Calculated properties

InCl (Pm-3m) by r2SCAN+rVV10 -> theoretical energy band gap 1.31 eV
B13C3N12 (P-6) by hybrid DFT (HSE06) -> theoretical energy band gap 0.96 eV
In2Si2O7 (P21/c) by hybrid DFT (HSE06) -> theoretical energy band gap 4.65 eV
Ba16W7PoO40 (Cm) by hybrid DFT (HSE06) -> theoretical energy band gap 3.71 eV
SrAg2GeS4 (I222) by r2SCAN+rVV10 -> theoretical energy band gap 0.79 eV [experiment: SrAg2GeS4 (tetragonal): band gap 1.73 eV]
Mg3AlSb2P (C2221) by hybrid DFT (HSE06) -> theoretical energy band gap 1.19 eV
MgAl3SnN5 (P21) by hybrid DFT (HSE06) -> theoretical energy band gap 3.79 eV
OsPt2Sb2As2Te2 (Pca21) by r2SCAN+rVV10 -> theoretical energy band gap 0.00 eV